When Ag₂CuAl₃ (space group No. 156) is calculated with DFT-HSE06, the formation energy is -0.06 eV/atom.